Calculated properties

formula & symmetry & system & functional & remark & result \\
\hline
GeAs$_2$Te$_4$ & R$\bar{3}$m & - & r²SCAN+rVV10 & - & minimum optical phonon frequency ω$_{min}$ at the Γ point (imaginary modes negative) -64.92 cm^-1 \\
Sr2OS & R-3m & on the lattice of Ba2OS & LDA & - & minimum optical phonon frequency ω$_{min}$ at the Γ point (imaginary modes negative) -35.67 cm^-1 \\
Mg$_5$ZnTe$_6$ (magnesium zinc telluride) & P$\bar{3}$1m & - & PBEsol+D3(BJ) & - & minimum optical phonon frequency ω$_{min}$ at the Γ point (imaginary modes negative) 51.05 cm^-1 \\
Mg$_3$Y$_3$AuSi$_2$ (magnesium yttrium gold silicide) & P$\bar{6}$2m & - & PBEsol & - & minimum optical phonon frequency ω$_{min}$ at the Γ point (imaginary modes negative) 98.96 cm^-1 \\
intermetallic Zr$_6$Ta$_3$Ir$_2$Rh & Cmmm & +0.75% equibiaxial strain in (100) & PET-OMAD-S (machine-learned potential) & - & minimum optical phonon frequency ω$_{min}$ at the Γ point (imaginary modes negative) 47.43 cm^-1 \\
intermetallic Ni$_2$AuCd & P4/mmm & - & BEEF-vdW & - & minimum optical phonon frequency ω$_{min}$ at the Γ point (imaginary modes negative) 75.01 cm^-1 \\
ordered Hg$_{0.75}$Zn$_{0.25}$Se$_{0.25}$Te$_{0.75}$ & Pmm2 & +2.4% (001) biaxial strain, out-of-plane dimension fixed & r2SCAN & - & minimum optical phonon frequency ω$_{min}$ at the Γ point (imaginary modes negative) 20.63 cm^-1 \\
NaICl$_2$ & C2/c & - & HSE06 & - & minimum optical phonon frequency ω$_{min}$ at the Γ point (imaginary modes negative) 31.56 cm^-1 \\
MgYAu2Cd2 & P-3m1 & +1.5% biaxial strain in the (0001) plane & HSE06 & - & minimum optical phonon frequency ω$_{min}$ at the Γ point (imaginary modes negative) 47.05 cm^-1 \\
InAsSSe3 & P1 & - & optB88-vdW & - & minimum optical phonon frequency ω$_{min}$ at the Γ point (imaginary modes negative) 41.69 cm^-1 \\
IrPt2Ni & Pmmm & - & HSE06 & doubtful & minimum optical phonon frequency ω$_{min}$ at the Γ point (imaginary modes negative) 86.11 cm^-1 \\
AgLi$_4$NBr$_2$ & R$\bar{3}$m & - & PBEsol & - & minimum optical phonon frequency ω$_{min}$ at the Γ point (imaginary modes negative) 52.69 cm^-1 \\
BaYAuTe$_3$ (barium yttrium gold telluride) & P2$_1$/m & - & PBEsol & - & minimum optical phonon frequency ω$_{min}$ at the Γ point (imaginary modes negative) 21.74 cm^-1 \\
ordered SnSe$_{0.75}$Te$_{0.25}$ & R$\bar{3}$m & +1.5% (0001) biaxial strain, out-of-plane dimension fixed & PBEsol & - & minimum optical phonon frequency ω$_{min}$ at the Γ point (imaginary modes negative) -30.00 cm^-1 \\
MgAg$_2$SnTe$_4$ (magnesium silver tin telluride) & I$\bar{4}$ & [100] axis strained uniaxially by -1.2% & HSE06 & - & minimum optical phonon frequency ω$_{min}$ at the Γ point (imaginary modes negative) 30.79 cm^-1 \\
Sc$_3$As$_2$S & P$\bar{3}$m1 & +3.6% (0001) biaxial strain, out-of-plane dimension fixed & PBEsol & - & minimum optical phonon frequency ω$_{min}$ at the Γ point (imaginary modes negative) 105.8 cm^-1 \\
ScCdAlO$_4$ (scandium cadmium aluminum oxide) & R3m & - & PBEsol & - & minimum optical phonon frequency ω$_{min}$ at the Γ point (imaginary modes negative) 79.08 cm^-1; mean high-frequency relative permittivity 4.461; direction-averaged n(0) 2.112; Δn (n$_e$ − n$_o$) 0.012 \\
Ti2SiGe & Cmmm & - & PET-OMat-S (machine-learned potential) & - & minimum optical phonon frequency ω$_{min}$ at the Γ point (imaginary modes negative) -72.61 cm^-1 \\
AgZnSO4F & C2/c & - & r2SCAN & - & minimum optical phonon frequency ω$_{min}$ at the Γ point (imaginary modes negative) 25.72 cm^-1 \\
ZrGeSb & P4/nmm & [001] axis strained uniaxially by +2% & PBEsol & - & minimum optical phonon frequency ω$_{min}$ at the Γ point (imaginary modes negative) 98.23 cm^-1 \\
ordered CuIn$_{0.5}$Ga$_{0.5}$SeS & Fmm2 & - & r2SCAN & - & minimum optical phonon frequency ω$_{min}$ at the Γ point (imaginary modes negative) 62.21 cm^-1 \\
TiAg3 & P63/mmc & -1% biaxial strain in the (0001) plane & r2SCAN & doubtful & minimum optical phonon frequency ω$_{min}$ at the Γ point (imaginary modes negative) -162.3 cm^-1 \\
K$_2$NaSbO$_4$ & I$\bar{4}$ & - & r2SCAN & - & minimum optical phonon frequency ω$_{min}$ at the Γ point (imaginary modes negative) 41.65 cm^-1 \\
NaBC & P6$_3$/mmc & - & r2SCAN & - & minimum optical phonon frequency ω$_{min}$ at the Γ point (imaginary modes negative) 161.7 cm^-1; mean high-frequency relative permittivity 7.796; direction-averaged n(0) 2.792 \\
W4S3Se5 & P3m1 & +1.2% biaxial strain in the (0001) plane & PET-OMAD-S+D3(BJ) (machine-learned potential) & - & minimum optical phonon frequency ω$_{min}$ at the Γ point (imaginary modes negative) 20.94 cm^-1 \\
Mo2Ru4RhAl & R-3m & - & MACE-MPA-0 (machine-learned potential) & - & minimum optical phonon frequency ω$_{min}$ at the Γ point (imaginary modes negative) 103.1 cm^-1 \\
ordered Sn$_{0.5}$Ge$_{0.5}$O$_2$ & I$\bar{4}$m2 & - & PBEsol & - & minimum optical phonon frequency ω$_{min}$ at the Γ point (imaginary modes negative) 142.5 cm^-1 \\
intermetallic Sr$_2$CdBi$_2$ & Cmc2$_1$ & lattice parameters set to Sr$_2$MgBi$_2$ values & PET-OMat-S (machine-learned potential) & - & minimum optical phonon frequency ω$_{min}$ at the Γ point (imaginary modes negative) 39.60 cm^-1 \\
Sr$_2$NiCuSb$_2$ (strontium nickel copper antimonide) & P$\bar{6}$m2 & - & MACE-MPA-0 (machine-learned potential) & - & minimum optical phonon frequency ω$_{min}$ at the Γ point (imaginary modes negative) 61.49 cm^-1 \\
YCuSe2 & P2/m & - & PBEsol & - & minimum optical phonon frequency ω$_{min}$ at the Γ point (imaginary modes negative) 73.53 cm^-1 \\
intermetallic PdAl$_2$ & Fm$\bar{3}$m & +1.2% equibiaxial strain in (001) & PET-MAD-S 1.6 (machine-learned potential) & - & minimum optical phonon frequency ω$_{min}$ at the Γ point (imaginary modes negative) 223.8 cm^-1 \\
CsRb$_2$BiF$_6$ (cesium rubidium bismuth fluoride) & R3 & - & r2SCAN & - & minimum optical phonon frequency ω$_{min}$ at the Γ point (imaginary modes negative) 62.26 cm^-1 \\